Crystal; Space group; Functional; Compression modulus [GPa]
Ni3Co4Ag; Cm; PET-OMat-S (machine-learned potential); 172